| Compound | Theory | Shortest Ta-Ta contact [Å] |
|---|---|---|
| Σ21 (541)[-111] symmetric tilt grain boundary in bcc Ta | DFT-r2SCAN | 2.61 |